Calculated properties

Within rev-vdW-DF2, the band of the Hf-O stretch of OH bonded to Hf (mixed with the Hf-O stretch of O bonded to two Hf; skeletal bend at Hf bonded to five O; one mode per cell) at the reacting site after the step Hf-O-H* + HfCl4 → Hf-O-HfCl3* + HCl (earlier: HfCl4 binds at O-H and loses Cl as HCl, then H2O replaces the grafted group's Cl with OH, releasing HCl (three times)) on low-cristobalite SiO2(101) (single-silanol coverage: 4.9 nm⁻²) (computational cell 1.6 nm² in area) (remark: such values missed their lab check in r2SCAN+rVV10; the product may have lower forms) is found to have an ω_harm of 626 cm⁻¹. The band of the antisymmetric Ge-H stretch of GeH3 bonded to Ge (4 modes per cell) at the reacting site after the step Ge2H6(g) → GeH3* + GeH3* (at neighbouring atoms of two dimers in one row (bare Ge and bare Ge)) on otherwise H-terminated Si(001)-2×1 (computational cell 2.4 nm² in area) was studied in r²SCAN+rVV10 (remark: the product may have lower forms), where its harmonic freq. (intensity-weighted avg.) equals 2141 cm⁻¹, its Morse-corrected vibrational frequency equals 2063 cm⁻¹ and its vibrational wavenumber in the harmonic approximation with hydrogen exchanged for deuterium equals 1526 cm⁻¹. Within RPBE at r²SCAN's lattice, the Mg_Hf–Si_Hf center in monoclinic hafnium oxide [P2_1/c] (charge -2, C1 symmetry, local vibrational mode: the highest of 2, mainly a stretch of O-Si) (remark: its lab check passed, but had no case like this) is found to have a harmonic vibrational wavenumber of 874 cm⁻¹.